Computed values

Within r2SCAN-D4//ωB97X-D3(BJ), the reaction InCl₂(NH₃)(g) + e⁻ → InCl(NH₃)⁺(g) + Cl⁻(g) + e⁻ (remark: not checked against measurements) is found to have a thermochemical threshold energy at 0 K of 6.93 eV.
Within B2GP-PLYP-D3(BJ)//ωB97X-D3(BJ), the gas-phase dissociative ionization e⁻ + MoO2Me → Mo(O)Me⁺ + O + 2 e⁻ (remark: not checked against measurements) is found to have a thermochemical threshold energy at 0 K of 14.21 eV.
the gas-phase dissociative ionization e⁻ + RuCpCl → RuCl⁺ + Cp + 2 e⁻ was studied in PBE0-D3(BJ)//ωB97X-D3(BJ) (remark: not checked against measurements), where its thermochemical threshold energy at 0 K equals 12.42 eV.
the gas-phase dissociative electron attachment e⁻ + BBr3(OMe2) → BBr2(OMe2) + Br⁻ was studied in r2SCAN-D4//ωB97X-D3(BJ) (remark: not checked against measurements), where its thermochemical threshold energy at 0 K equals 0.57 eV.
the electron-attachment-induced fragmentation of vapor-phase BBrI into BI⁻ and neutral Br was studied in ωB97M-V//ωB97X-D3(BJ) (remark: not checked against measurements), where its thermochemical threshold energy at 0 K equals 2.26 eV.
Within B2GP-PLYP-D3(BJ)//ωB97X-D3(BJ), the electron-induced cleavage of a free C₂H₅F molecule into neutral CH₂F, the CH₃⁺ fragment ion and 2 outgoing electrons (parent molecule: fluoroethane) (remark: this method's mean absolute error is over its lab check's limit) is found to have a thermochemical threshold energy at 0 K of 13.60 eV.
the gas-phase ion-pair formation e⁻ + Ga(NEt2)2 → Ga(NEt2)⁺ + NEt2⁻ + e⁻ was studied in ωB97M-V//ωB97X-D3(BJ) (remark: not checked against measurements), where its thermochemical threshold energy at 0 K equals 7.48 eV.
the gas-phase dissociative ionization e⁻ + ZnMe(OEt) → Zn(OEt)⁺ + CH3 + 2 e⁻ was studied in ωB97M-V//ωB97X-D3(BJ) (remark: not checked against measurements), where its thermochemical threshold energy at 0 K equals 11.41 eV.